Simulation summary

* HfCoAs (space group Pnma): r²SCAN elastic shear modulus 101 GPa, Young's modulus of elasticity 258 GPa
* ScMgTl (space group P6₃/mmc): r²SCAN elastic shear modulus 40.6 GPa, Young's modulus of elasticity 100 GPa
* LaPt₂B (space group P6₂22), non-spin-polarized: PBE elastic shear modulus 34 GPa, Young's modulus of elasticity 94 GPa
* KPt2Zn3 (space group P6/mmm): r²SCAN elastic shear modulus 31 GPa, Young's modulus of elasticity 81 GPa
* CuSbS₂ (space group C2/c), non-spin-polarized: r²SCAN elastic shear modulus 18 GPa, Young's modulus of elasticity 45 GPa
* SrMgF₄ (space group Cmc2₁): r2SCAN+rVV10 elastic shear modulus 37 GPa, Young's modulus of elasticity 95 GPa
* PdAgCd₂ (space group P4/mmm): r²SCAN elastic shear modulus 20 GPa, Young's modulus of elasticity 58 GPa
* MgZr₅V₄F₃₀ (space group R3̄): r2SCAN+U elastic shear modulus 19.3 GPa, Young's modulus of elasticity 30.9 GPa
* Ni₄CuZnSi₂ (space group P4/mmm): r²SCAN elastic shear modulus 47 GPa, Young's modulus of elasticity 132 GPa
* Cu₃Fe₅O₁₂ (space group Im3̄): r2SCAN+U elastic shear modulus 68 GPa, Young's modulus of elasticity 182 GPa
* CaMnN (space group P4₂/mmc): r²SCAN elastic shear modulus 60 GPa, Young's modulus of elasticity 147 GPa
* Ca₅Ga₂As₆ (space group Pbam): r2SCAN+rVV10 elastic shear modulus 39 GPa, Young's modulus of elasticity 95 GPa